Simulation summary

crystal	symmetry	case	theory	remark	result
Ta2Nb4As3P3	C2	neutral P-on-Nb antisite (site 3 of 3), 36-atom cell	hybrid DFT (HSE06)	-	calculated gap between filled and empty levels 0.000 eV
rhombohedral O2 Sr1 Zn1	R-3m	N at the O position (NO), 1 in 14	hybrid DFT (HSE06)	-	calculated gap between filled and empty levels 1.856 eV; net spin moment of the cell 1 μB; largest spin moment on one atom 0.585 μB
stannite Cu2ZnSiTe4	I-42m	Nb substituting for Si, 1 in 4	r2SCAN+D3(BJ)-ATM	-	calculated gap between filled and empty levels 0.093 eV
tetragonal Cu2 O2 S2 Sr2 Zn1	I4/mmm	Cl at the S position (ClS), 25% Cl	DFT (PBEsol)	-	calculated gap between filled and empty levels 0.000 eV
monoclinic ordered Sn0.4375Si0.5625	Cm	neutral Si vacancy defect (VSi) (site 4 of 9), 48-atom cell	DFT (PBEsol)	-	calculated gap between filled and empty levels 0.000 eV
monoclinic Ge2 Si9 Sn1	Cm	neutral native Sn interstitial (Sn_{i}), 36-atom cell	hybrid DFT (HSE06)	-	calculated gap between filled and empty levels 0.136 eV
monoclinic B2 Co1 O6 Sr2	C2/m	Lu at the Sr position (LuSr), 1 in 6	HISS	not the ground state	calculated gap between filled and empty levels 3.087 eV; net spin moment of the cell 8 μB; largest spin moment on one atom 2.713 μB
scrutinyite (PbO2)	-	Fe at the Pb position (FePb), 25% Fe	WC	doubtful: the moment doesn't fit the electron count, so bands are partly filled on this k-mesh	calculated gap between filled and empty levels 0.000 eV
monoclinic Ge6 Si5 Sn1	P2	As at the Ge position (AsGe) (next to 3 Si and 1 Sn), 1 in 12	DFT-LDA	-	calculated gap between filled and empty levels 0.000 eV
Mg2CdHg4Te7	Cm	Se substituting for Te (site 5 of 7), 1 in 21	DFT-LDA	-	calculated gap between filled and empty levels 0.000 eV
monoclinic As2 Ga4 In1 Sb3	Cm	neutral As-on-Ga antisite defect (AsGa) (next to 1 As and 3 Sb), 30-atom cell	hybrid DFT (HSE06)	-	calculated gap between filled and empty levels 0.178 eV
OsCl4	Cmmm	Bi substituting for Os, 1 in 6	r2SCAN+D3(BJ)	-	calculated gap between filled and empty levels 0.000 eV